Calculated properties

Crystal & Symmetry & Case & Method & Remark & Result \\
\hline
GeSb$_4$Se$_7$ & P$\bar{3}$m1 & tellurium atom occupying a selenium lattice site (site 3 of 4), 1-in-28 replacement & rVV10 & - & energy of substitution 0.23 eV \\
Cd$_2$Zn$_3$S$_2$Se$_3$ & Cm & neutral zinc vacancy defect (next to 3 S and 1 Se), pure-element reservoirs, 30-atom supercell & LDA & doubtful: it includes the strain energy of another functional's geometry & formation enthalpy 3.66 eV \\